First-principles data

When NaCuCl3 (P-1) is calculated with r2SCAN+rVV10, the NN Cu–Cl separation is 2.26 Å and the NN Na–Cl separation is 2.68 Å.
When Co3Mn(PO4)4 (Pm) is calculated with DFT-HSE06, the calculated band gap is 2.2 eV.